low-density amorphous structure of InGaZnO4 at 5.24 grams per cubic centimetre, In atom (neighbours O at 2.11, 2.11, 2.17, 2.19 and 2.34 Å; H at 2.38 Å; nearest metal Ga at 2.84 Å; 2.38 Å from the defect) at interstitial H (charge 0; as H on metal; nearest metals Zn at 1.8 Å, In at 2.4 Å, Zn at 2.6 Å, In at 2.7 Å and Zn at 2.8 Å) / HSE06 on r2SCAN geometries (remark: a learned potential made the glass; the structure isn't a minimum in HSE06; this method's Ga and In couplings were 30 to 70% too small in two measured radicals; the isotropic part lacks core polarization; this form is never the stable one in HSE06) / A_iso(¹¹⁵In) -45.4 MHz / ¹¹⁵In HFCC (smallest-magnitude principal component) -27.9 MHz / second-strongest principal hyperfine coupling to the indium-115 nucleus -53.7 MHz / largest-magnitude principal value of the ¹¹⁵In hyperfine tensor -54.7 MHz
amorphous InGaO_x (In/Ga = 2/1), In atom (neighbours O at 2.02, 2.09 and 2.16 Å; nearest metal In at 3.21 Å; 1.88 Å from the defect) with the most spin in its sphere at an O vacancy (charge +1; the missing O was bonded to 3 In; nearest metals In at 1.9 Å, In at 2.1 Å, In at 2.3 Å, In at 3.4 Å and In at 3.4 Å) / HSE06 on r2SCAN geometries (remark: not checked against measurements; a learned potential made the glass; this method's Ga and In couplings were 30 to 70% too small in two measured radicals; the isotropic part lacks core polarization; this form is never the stable one in HSE06) / A_iso(¹¹⁵In) 3099 MHz / ¹¹⁵In HFCC (smallest-magnitude principal component) 3012 MHz / second-strongest principal hyperfine coupling to the indium-115 nucleus 3016 MHz / largest-magnitude principal value of the ¹¹⁵In hyperfine tensor 3268 MHz
amorphous InGaO_x (In/Ga = 1/5), In atom (neighbours O at 2.14, 2.16, 2.18, 2.20 and 2.25 Å; nearest metal Ga at 2.96 Å; 2.13 Å from the defect) with the most spin in its sphere at an O vacancy (charge +1; the missing O was bonded to 1 In and 2 Ga; nearest metals Ga at 2.1 Å, In at 2.1 Å, Ga at 2.6 Å, Ga at 2.9 Å and Ga at 3.4 Å) / HSE06 on r2SCAN geometries (remark: not checked against measurements; a learned potential made the glass; it may ionize in a larger cell; this method's Ga and In couplings were 30 to 70% too small in two measured radicals; the isotropic part lacks core polarization; this form is never the stable one in HSE06) / A_iso(¹¹⁵In) 3208 MHz / ¹¹⁵In HFCC (smallest-magnitude principal component) 3161 MHz / second-strongest principal hyperfine coupling to the indium-115 nucleus 3163 MHz / largest-magnitude principal value of the ¹¹⁵In hyperfine tensor 3301 MHz
amorphous InZnO_x (In/Zn = 2/1), In atom (neighbours O at 2.04, 2.10, 2.12, 2.21 and 2.24 Å; nearest metal In at 3.21 Å; 3.35 Å from the defect) at an O vacancy holding two H (charge +1; as two H on metals; the missing O was bonded to 3 In and 1 Zn; nearest metals In at 2.2 Å, In at 2.2 Å, In at 2.5 Å, Zn at 2.6 Å and In at 3.3 Å) / DFT-r2SCAN (remark: a learned potential made the glass; the structure isn't a minimum in HSE06; this method's Ga and In couplings were 30 to 70% too small in two measured radicals; the isotropic part lacks core polarization; this form is never the stable one in HSE06) / A_iso(¹¹⁵In) -17.1 MHz / ¹¹⁵In HFCC (smallest-magnitude principal component) -8.7 MHz / second-strongest principal hyperfine coupling to the indium-115 nucleus -21.1 MHz / largest-magnitude principal value of the ¹¹⁵In hyperfine tensor -21.6 MHz
amorphous mixed oxide of indium, gallium and zinc in the atomic proportions 4:1:1, In atom (neighbours O at 2.06, 2.11, 2.13, 2.23 and 2.25 Å; nearest metal In at 3.11 Å; 4.75 Å from the defect) at an O vacancy (charge +1; the missing O was bonded to 2 In and 1 Ga; nearest metals In at 1.5 Å, Ga at 2.6 Å, In at 2.7 Å, Zn at 3.2 Å and In at 4.7 Å) / LAK on r2SCAN geometries (remark: not checked against measurements; a learned potential made the glass; the isotropic part lacks core polarization; this form is never the stable one in HSE06) / A_iso(¹¹⁵In) 36.8 MHz / ¹¹⁵In HFCC (smallest-magnitude principal component) 35.2 MHz / second-strongest principal hyperfine coupling to the indium-115 nucleus 35.6 MHz / largest-magnitude principal value of the ¹¹⁵In hyperfine tensor 39.7 MHz
amorphous InGaO_x (In/Ga = 1/1), In atom (neighbours O at 2.05, 2.14, 2.39 and 2.49 Å; nearest metal Ga at 3.24 Å; 2.65 Å from the defect) with the most spin in its sphere at an O vacancy holding one H (charge 0; as H on metal; the missing O was bonded to 2 In and 1 Ga; nearest metals Ga at 1.8 Å, In at 2.3 Å, In at 2.6 Å, In at 3.7 Å and In at 3.7 Å) / LAK on r2SCAN geometries (remark: not checked against measurements; a learned potential made the glass; it may ionize in a larger cell; the isotropic part lacks core polarization; this form is never the stable one in HSE06) / A_iso(¹¹⁵In) 7738 MHz / ¹¹⁵In HFCC (smallest-magnitude principal component) 7666 MHz / second-strongest principal hyperfine coupling to the indium-115 nucleus 7672 MHz / largest-magnitude principal value of the ¹¹⁵In hyperfine tensor 7877 MHz
amorphous InZnO_x (In/Zn = 1/2), In atom (neighbours O at 2.09, 2.12, 2.13, 2.15 and 2.18 Å; nearest metal Zn at 3.03 Å; 6.41 Å from the defect) at an O vacancy holding one H (charge 0; as H on metal; the missing O was bonded to 1 In and 2 Zn; nearest metals Zn at 1.8 Å, Zn at 2.0 Å, In at 2.1 Å, In at 3.2 Å and Zn at 3.3 Å) / LAK on r2SCAN geometries (remark: not checked against measurements; a learned potential made the glass; it may ionize in a larger cell; the isotropic part lacks core polarization; this form is never the stable one in HSE06) / A_iso(¹¹⁵In) 124 MHz / ¹¹⁵In HFCC (smallest-magnitude principal component) 121 MHz / second-strongest principal hyperfine coupling to the indium-115 nucleus 121 MHz / largest-magnitude principal value of the ¹¹⁵In hyperfine tensor 129 MHz
amorphous In-Ga-Zn oxide (In:Ga:Zn = 1:3:2), In atom (neighbours O at 2.10, 2.12, 2.15, 2.17, 2.25 and 2.32 Å; nearest metal Ga at 2.91 Å; 5.04 Å from the defect) at an O vacancy (charge +1; the missing O was bonded to 1 In, 1 Ga and 1 Zn; nearest metals Zn at 1.7 Å, Ga at 1.9 Å, In at 2.6 Å, Ga at 3.0 Å and Ga at 3.0 Å) / DFT-r2SCAN (remark: not checked against measurements; a learned potential made the glass; this method's Ga and In couplings were 30 to 70% too small in two measured radicals; the isotropic part lacks core polarization; this form is never the stable one in HSE06) / A_iso(¹¹⁵In) 72.8 MHz / ¹¹⁵In HFCC (smallest-magnitude principal component) 70.4 MHz / second-strongest principal hyperfine coupling to the indium-115 nucleus 70.6 MHz / largest-magnitude principal value of the ¹¹⁵In hyperfine tensor 77.5 MHz
amorphous mixed oxide of indium, gallium and zinc in the atomic proportions 1:1:2, In atom (neighbours O at 1.99, 2.10, 2.13, 2.14 and 2.16 Å; nearest metal Zn at 3.03 Å; 4.24 Å from the defect) at interstitial H (charge 0; as H on metal; nearest metals Zn at 1.7 Å, In at 2.2 Å, Zn at 2.4 Å, Zn at 2.6 Å and Zn at 3.2 Å) / LAK on r2SCAN geometries (remark: a learned potential made the glass; the structure isn't a minimum in HSE06; the isotropic part lacks core polarization; this form is never the stable one in HSE06) / A_iso(¹¹⁵In) -32.0 MHz / ¹¹⁵In HFCC (smallest-magnitude principal component) -28.9 MHz / second-strongest principal hyperfine coupling to the indium-115 nucleus -33.2 MHz / largest-magnitude principal value of the ¹¹⁵In hyperfine tensor -33.7 MHz
amorphous In-Ga oxide (In:Ga = 1:2), In atom (neighbours O at 2.09, 2.12, 2.19, 2.20, 2.33 and 2.38 Å; nearest metal Ga at 3.26 Å; 6.25 Å from the defect) at an O vacancy holding one H (charge 0; as H on metal; the missing O was bonded to 1 In and 2 Ga; nearest metals Ga at 1.6 Å, Ga at 1.7 Å, In at 2.9 Å, Ga at 3.1 Å and Ga at 3.2 Å) / LAK on r2SCAN geometries (remark: not checked against measurements; a learned potential made the glass; the isotropic part lacks core polarization; this form is never the stable one in HSE06) / A_iso(¹¹⁵In) 51.5 MHz / ¹¹⁵In HFCC (smallest-magnitude principal component) 49.1 MHz / second-strongest principal hyperfine coupling to the indium-115 nucleus 49.4 MHz / largest-magnitude principal value of the ¹¹⁵In hyperfine tensor 56.2 MHz
amorphous mixed oxide of indium, gallium and zinc in the atomic proportions 10:1:1, In atom (neighbours O at 2.08, 2.15, 2.16 and 2.18 Å; nearest metal In at 2.99 Å; 2.9 Å from the defect) with the most spin in its sphere at an O vacancy holding one H (charge 0; as H on metal; the missing O was bonded to 4 In; nearest metals In at 1.9 Å, In at 2.3 Å, Zn at 2.6 Å, In at 2.8 Å and In at 2.9 Å) / HSE06 on r2SCAN geometries (remark: not checked against measurements; a learned potential made the glass; it may ionize in a larger cell; this method's Ga and In couplings were 30 to 70% too small in two measured radicals; the isotropic part lacks core polarization; this form is never the stable one in HSE06) / A_iso(¹¹⁵In) 2946 MHz / ¹¹⁵In HFCC (smallest-magnitude principal component) 2858 MHz / second-strongest principal hyperfine coupling to the indium-115 nucleus 2862 MHz / largest-magnitude principal value of the ¹¹⁵In hyperfine tensor 3117 MHz
amorphous InZnO_x (In/Zn = 1/1), In atom (neighbours O at 2.13, 2.14, 2.19, 2.19, 2.27 and 2.37 Å; nearest metal Zn at 2.87 Å; 4.28 Å from the defect) at an O vacancy (charge +1; the missing O was bonded to 1 In and 2 Zn; nearest metals Zn at 1.8 Å, In at 2.0 Å, Zn at 2.3 Å, Zn at 3.4 Å and Zn at 3.5 Å) / DFT-r2SCAN (remark: not checked against measurements; a learned potential made the glass; this method's Ga and In couplings were 30 to 70% too small in two measured radicals; the isotropic part lacks core polarization; this form is never the stable one in HSE06) / A_iso(¹¹⁵In) -20.0 MHz / ¹¹⁵In HFCC (smallest-magnitude principal component) -19.6 MHz / second-strongest principal hyperfine coupling to the indium-115 nucleus -20.2 MHz / largest-magnitude principal value of the ¹¹⁵In hyperfine tensor -20.4 MHz
amorphous mixed oxide of indium, gallium and zinc in the atomic proportions 1:3:6, In atom (neighbours O at 2.08, 2.10, 2.19, 2.23, 2.25 and 2.30 Å; nearest metal Ga at 3.02 Å; 5.0 Å from the defect) at an O vacancy (charge +1; the missing O was bonded to 1 Ga and 2 Zn; nearest metals Zn at 1.7 Å, Ga at 1.7 Å, Zn at 2.3 Å, Zn at 2.6 Å and Ga at 3.3 Å) / HSE06 on r2SCAN geometries (remark: not checked against measurements; a learned potential made the glass; this method's Ga and In couplings were 30 to 70% too small in two measured radicals; the isotropic part lacks core polarization; this form is never the stable one in HSE06) / A_iso(¹¹⁵In) 25.0 MHz / ¹¹⁵In HFCC (smallest-magnitude principal component) 23.6 MHz / second-strongest principal hyperfine coupling to the indium-115 nucleus 23.9 MHz / largest-magnitude principal value of the ¹¹⁵In hyperfine tensor 27.4 MHz
amorphous mixed oxide of indium, gallium and zinc in the atomic proportions 2:3:1, In atom (neighbours O at 2.07, 2.09, 2.10, 2.14 and 2.39 Å; nearest metal Ga at 3.28 Å; 5.76 Å from the defect) at an O vacancy (charge +1; the missing O was bonded to 2 Ga and 1 Zn; nearest metals Ga at 1.8 Å, Zn at 2.1 Å, Ga at 2.2 Å, Zn at 2.8 Å and Ga at 3.2 Å) / DFT-r2SCAN (remark: not checked against measurements; a learned potential made the glass; it may ionize in a larger cell; this method's Ga and In couplings were 30 to 70% too small in two measured radicals; the isotropic part lacks core polarization; this form is never the stable one in HSE06) / A_iso(¹¹⁵In) 78.9 MHz / ¹¹⁵In HFCC (smallest-magnitude principal component) 77.9 MHz / second-strongest principal hyperfine coupling to the indium-115 nucleus 78.2 MHz / largest-magnitude principal value of the ¹¹⁵In hyperfine tensor 80.7 MHz
amorphous In-Ga-Zn oxide (In:Ga:Zn = 4:2:3), In atom (neighbours O at 2.05, 2.09, 2.12, 2.21 and 2.36 Å; nearest metal Ga at 3.34 Å; 2.26 Å from the defect) at an O vacancy (charge +1; the missing O was bonded to 3 In; nearest metals In at 1.9 Å, In at 2.2 Å, In at 2.3 Å, Ga at 3.0 Å and Zn at 3.1 Å) / HSE06 on r2SCAN geometries (remark: not checked against measurements; a learned potential made the glass; it may ionize in a larger cell; this method's Ga and In couplings were 30 to 70% too small in two measured radicals; the isotropic part lacks core polarization; this form is never the stable one in HSE06) / A_iso(¹¹⁵In) 343 MHz / ¹¹⁵In HFCC (smallest-magnitude principal component) 327 MHz / second-strongest principal hyperfine coupling to the indium-115 nucleus 329 MHz / largest-magnitude principal value of the ¹¹⁵In hyperfine tensor 374 MHz
amorphous In-Ga-Zn oxide (In:Ga:Zn = 1:2:1), In atom (neighbours O at 2.07, 2.11, 2.21, 2.23 and 2.28 Å; nearest metal Ga at 2.98 Å; 3.61 Å from the defect) at an O vacancy holding one H (charge 0; as H on metal; the missing O was bonded to 1 In and 2 Ga; nearest metals Ga at 1.9 Å, In at 2.6 Å, Ga at 2.7 Å, In at 3.0 Å and In at 3.6 Å) / HSE06 on r2SCAN geometries (remark: not checked against measurements; a learned potential made the glass; this method's Ga and In couplings were 30 to 70% too small in two measured radicals; the isotropic part lacks core polarization; this form is never the stable one in HSE06) / A_iso(¹¹⁵In) 39.1 MHz / ¹¹⁵In HFCC (smallest-magnitude principal component) 36.5 MHz / second-strongest principal hyperfine coupling to the indium-115 nucleus 37.6 MHz / largest-magnitude principal value of the ¹¹⁵In hyperfine tensor 43.1 MHz
amorphous mixed oxide of indium, gallium and zinc in the atomic proportions 2:1:2, In atom (neighbours O at 2.01, 2.07, 2.08 and 2.09 Å; nearest metal Zn at 3.07 Å; 2.09 Å from the defect) at an O vacancy (charge +1; the missing O was bonded to 2 In and 1 Zn; nearest metals In at 2.0 Å, In at 2.1 Å, Zn at 2.3 Å, Zn at 2.9 Å and Ga at 3.6 Å) / DFT-r2SCAN (remark: not checked against measurements; a learned potential made the glass; it may ionize in a larger cell; this method's Ga and In couplings were 30 to 70% too small in two measured radicals; the isotropic part lacks core polarization; this form is never the stable one in HSE06) / A_iso(¹¹⁵In) 702 MHz / ¹¹⁵In HFCC (smallest-magnitude principal component) 674 MHz / second-strongest principal hyperfine coupling to the indium-115 nucleus 678 MHz / largest-magnitude principal value of the ¹¹⁵In hyperfine tensor 754 MHz
amorphous mixed oxide of indium, gallium and zinc in the atomic proportions 3:1:1, In atom (neighbours O at 2.08, 2.11, 2.14, 2.16 and 2.27 Å; nearest metal Ga at 3.04 Å; 2.88 Å from the defect) at interstitial H (charge 0; as H on metal; nearest metals Zn at 1.7 Å, Zn at 2.0 Å, In at 2.9 Å, In at 3.0 Å and In at 3.2 Å) / LAK on r2SCAN geometries (remark: a learned potential made the glass; the structure isn't a minimum in HSE06; the isotropic part lacks core polarization; this form is never the stable one in HSE06) / A_iso(¹¹⁵In) -53.5 MHz / ¹¹⁵In HFCC (smallest-magnitude principal component) -51.9 MHz / second-strongest principal hyperfine coupling to the indium-115 nucleus -52.7 MHz / largest-magnitude principal value of the ¹¹⁵In hyperfine tensor -55.9 MHz
amorphous InGaO_x (In/Ga = 3/1), In atom (neighbours O at 2.12, 2.16, 2.19, 2.24, 2.25 and 2.27 Å; nearest metal Ga at 3.29 Å; 4.89 Å from the defect) at an O vacancy (charge +1; the missing O was bonded to 2 In and 2 Ga; nearest metals Ga at 1.8 Å, Ga at 2.2 Å, In at 2.5 Å, In at 2.6 Å and In at 3.6 Å) / HSE06 on r2SCAN geometries (remark: not checked against measurements; a learned potential made the glass; it may ionize in a larger cell; this method's Ga and In couplings were 30 to 70% too small in two measured radicals; the isotropic part lacks core polarization; this form is never the stable one in HSE06) / A_iso(¹¹⁵In) 116 MHz / ¹¹⁵In HFCC (smallest-magnitude principal component) 114 MHz / second-strongest principal hyperfine coupling to the indium-115 nucleus 114 MHz / largest-magnitude principal value of the ¹¹⁵In hyperfine tensor 121 MHz
amorphous InZnO_x (In/Zn = 1/5), In atom (neighbours O at 2.09, 2.10, 2.14, 2.20 and 2.57 Å; nearest metal Zn at 2.95 Å; 2.24 Å from the defect) at an O vacancy (charge +1; the missing O was bonded to 3 In; nearest metals In at 2.0 Å, In at 2.0 Å, In at 2.2 Å, Zn at 3.2 Å and Zn at 3.2 Å) / HSE06 on r2SCAN geometries (remark: not checked against measurements; a learned potential made the glass; it may ionize in a larger cell; this method's Ga and In couplings were 30 to 70% too small in two measured radicals; the isotropic part lacks core polarization; this form is never the stable one in HSE06) / A_iso(¹¹⁵In) 478 MHz / ¹¹⁵In HFCC (smallest-magnitude principal component) 444 MHz / second-strongest principal hyperfine coupling to the indium-115 nucleus 450 MHz / largest-magnitude principal value of the ¹¹⁵In hyperfine tensor 540 MHz
amorphous In-Ga-Zn oxide (In:Ga:Zn = 5:1:6), In atom (neighbours O at 2.08, 2.10, 2.12, 2.17 and 2.18 Å; nearest metal In at 3.09 Å; 4.69 Å from the defect) at an O vacancy (charge +1; the missing O was bonded to 4 Zn; nearest metals Zn at 1.8 Å, Zn at 1.8 Å, Zn at 1.9 Å, Zn at 2.1 Å and Ga at 3.4 Å) / HSE06 on r2SCAN geometries (remark: not checked against measurements; a learned potential made the glass; it may ionize in a larger cell; this method's Ga and In couplings were 30 to 70% too small in two measured radicals; the isotropic part lacks core polarization; this form is never the stable one in HSE06) / A_iso(¹¹⁵In) 108 MHz / ¹¹⁵In HFCC (smallest-magnitude principal component) 105 MHz / second-strongest principal hyperfine coupling to the indium-115 nucleus 105 MHz / largest-magnitude principal value of the ¹¹⁵In hyperfine tensor 115 MHz
amorphous mixed oxide of indium, gallium and zinc in the atomic proportions 2:1:1, In atom (neighbours O at 2.07, 2.09, 2.19, 2.27 and 2.32 Å; nearest metal Ga at 2.97 Å; 2.39 Å from the defect) at an O vacancy holding one H (charge 0; as H on metal; the missing O was bonded to 3 In and 1 Zn; nearest metals In at 1.8 Å, Zn at 2.1 Å, In at 2.2 Å, In at 2.4 Å and Ga at 3.3 Å) / HSE06 on r2SCAN geometries (remark: not checked against measurements; a learned potential made the glass; it may ionize in a larger cell; this method's Ga and In couplings were 30 to 70% too small in two measured radicals; the isotropic part lacks core polarization; this form is never the stable one in HSE06) / A_iso(¹¹⁵In) 2011 MHz / ¹¹⁵In HFCC (smallest-magnitude principal component) 1950 MHz / second-strongest principal hyperfine coupling to the indium-115 nucleus 1954 MHz / largest-magnitude principal value of the ¹¹⁵In hyperfine tensor 2128 MHz
amorphous InZnO_x (In/Zn = 5/1), In atom (neighbours O at 2.05, 2.12, 2.22 and 2.34 Å; nearest metal In at 3.24 Å; 3.77 Å from the defect) with the most spin in its sphere at an O vacancy holding one H (charge 0; as H on metal; the missing O was bonded to 3 In and 1 Zn; nearest metals Zn at 2.1 Å, In at 2.1 Å, In at 2.2 Å, In at 2.4 Å and In at 3.4 Å) / DFT-r2SCAN (remark: not checked against measurements; a learned potential made the glass; it may ionize in a larger cell; this method's Ga and In couplings were 30 to 70% too small in two measured radicals; the isotropic part lacks core polarization; this form is never the stable one in HSE06) / A_iso(¹¹⁵In) 4160 MHz / ¹¹⁵In HFCC (smallest-magnitude principal component) 4070 MHz / second-strongest principal hyperfine coupling to the indium-115 nucleus 4075 MHz / largest-magnitude principal value of the ¹¹⁵In hyperfine tensor 4335 MHz
amorphous In-Zn oxide (In:Zn = 1:3), In atom (neighbours O at 2.14, 2.15, 2.16, 2.18, 2.39 and 2.46 Å; H at 2.13 Å; nearest metal Zn at 2.99 Å; 2.13 Å from the defect) at interstitial H (charge 0; as H on metal; nearest metals Zn at 1.7 Å, Zn at 1.9 Å, In at 2.1 Å, In at 2.7 Å and Zn at 3.1 Å) / HSE06 on r2SCAN geometries (remark: a learned potential made the glass; the structure isn't a minimum in HSE06; this method's Ga and In couplings were 30 to 70% too small in two measured radicals; the isotropic part lacks core polarization; this form is never the stable one in HSE06) / A_iso(¹¹⁵In) -162 MHz / ¹¹⁵In HFCC (smallest-magnitude principal component) -139 MHz / second-strongest principal hyperfine coupling to the indium-115 nucleus -172 MHz / largest-magnitude principal value of the ¹¹⁵In hyperfine tensor -174 MHz